Q: What does GW (G₀W₀@LDA) give for ordered CsI0.5Br0.5 [P4/mmm, no. 123] (1/1 SL)?
A: The calculated bandgap is 5.88 eV.

Q: What does PBE give for ordered Zr0.5Ti0.5CrN2 [P4/mmm, no. 123] (2/2 SL)?
A: The ρ is 6.144 g/cc, the average nearest-neighbor distance is 2.101 Å, the unit-cell parameter a is 3.071 Å, the cell length c is 17.14 Å, the Ti–neighbour distance averaged over the 6 closest atoms is 2.136 Å and the Zr–neighbour distance averaged over the 6 closest atoms is 2.188 Å.

Task: estimate the vdW-DF-cx result for hafnium(IV) chloride [P2/c, no. 13].
Answer: formation enthalpy -2.12 eV atom⁻¹
When it is measured, the formation enthalpy is -237 kcal/mol, or -2.06 eV/atom (298 K).

Task: estimate the Stillinger-Weber (force field) result for ordered CdS0.5Te0.25Se0.25 [Pm, no. 6] (1/1 SL).
Answer: bulk modulus B0 54 GPa

Q: What does HSE06 give for a sheet of GeBi2SeTe3 (two layers, turned 180°, Te over Bi) (remark: doubtful: the step to a band edge, which was taken from another method's bands, may not hold here)?
A: The calculated bandgap is 0.00 eV.

Task: estimate the r2SCAN result for ordered AgTa0.5Nb0.5O3 [R-3, no. 148] (1/1 SL).
Answer: CBM effective mass 0.47 m_e

Task: estimate the PET-OMAD-S (machine-learned potential) result for GeMoSiTi [P3m1, no. 156] (1/1 SL).
Answer: elastic Debye temperature θD 425.1 K

Task: estimate the r²SCAN+rVV10 result for a nanosheet of boron nitride (bilayer, parallel stacking, N over B).
Answer: calculated bandgap 5.07 eV

Q: What does optB88-vdW give for a nanosheet of lead dibromide (2L, parallel orientation, Br eclipsing Br)?
A: The adhesion energy between the two layers is 0.141 J m-2.

Q: What does HSE06 give for a nanosheet of zirconium(IV) sulfide (bilayer, one layer rotated by 180°, S directly above Zr)?
A: The calculated minimum direct energy gap is 2.530 eV.

Task: estimate the optB88-vdW result for CHfMoN [P3m1, no. 156] (1/1 SL) (remark: doubtful: it includes the strain energy of another functional's geometry).
Answer: formation enthalpy -0.72 eV atom⁻¹

Task: estimate the rSCAN result for a nanosheet of nickel dibromide.
Answer: net magnetization 0.67 μB per atom

Q: What does EAM (force field) give for TaWMo4 [Cmmm] (1 + 1 superlattice)?
A: The V/N is 16.0 Å3/atom.

Q: What does MS2 give for a sheet of BiSbSe3 (two layers, parallel, Se over a deeper Se)?
A: The calculated bandgap is 0.53 eV.

Q: What does SevenNet-0+D3(BJ) (machine-learned potential) give for BGaO8P2 [P-4, no. 81] (1/1 SL)?
A: The bulk modulus B0 is 42 GPa.

Q: What does LDA give for a sheet of SnZnSe2 (remark: doubtful)?
A: The ionisation energy is 6.58 eV.